HSE06 predicts that the (11-20) KBrF6 surface (space group R-3m, rhombohedral) (7.7 Å thick) has a calculated smallest direct gap of 5.435 eV.

HSE06 predicts that Ga substituting for Cu in chalcopyrite CuBSe2 (space group I-42d) (1 in 8) has a calculated widest gap near the Fermi level of 0.562 eV and a calculated gap between filled and empty levels of 0.000 eV.

PBEsol+SOC predicts that the (111) Ti6Al2C surface (space group Fm-3m, cubic) (4.7 Å thick) has a surface energy of 2.1 J/m².

r2SCAN gives Hf2WSi2 (space group P4/mbm, tetragonal) a lattice constant a of 6.643 Å, a lattice constant c of 3.740 Å, a density of 12.01 g/cm³, a mean distance to the nearest neighbour of 2.539 Å and a mean distance from W to its 4 nearest neighbours of 2.614 Å.

PET-OMat-S (machine-learned potential) gives ordered TaNbSe1.5S1.5 (space group Pm, monoclinic) a volume of 20 Å³ per atom.

r2SCAN gives Ta4V4Pd (space group Cm, monoclinic) a density of states within about 0.4 eV of the Fermi level of 0.978 states/eV per atom and an energy of mixing from Ta8Pd and V8Pd in the I4/mmm structure of 29.26 meV/atom.

optPBE-vdW predicts that the neutral V_Au defect (site 1 of 3) in PdAu3 (space group Pmm2, orthorhombic) (palladium-rich, 32 atoms/cell) (remark: doubtful: it includes the strain energy of another functional's geometry) has a formation energy of 0.3 eV.

PBEsol gives the (11-20) AuGa surface (space group P6_3/mmc, hexagonal) (3.8 Å thick) a work function of 4.7 eV.

mBEEF gives the neutral Fe_i defect in YFe2O4 (space group C2/m, monoclinic) (cell size N_atoms = 28) a net spin moment of the cell of 4 μB and a largest spin moment on one atom of 3.808 μB.

PBEsol gives Ag2ZnSnS4 (space group I-42m) a bulk modulus of 66 GPa.

r2SCAN gives the (100) Ni3Cu2Ga surface (space group Cmmm, orthorhombic) (11.0 Å thick) a surface energy of 2.0 J/m².

LDA gives a 2D slab of MgTe (space group R-3m, rhombohedral) (1L) a calculated band gap of 2.9 eV. As measured, bulk MgTe (phase not stated) has a band gap of 3.5 eV (approximate value).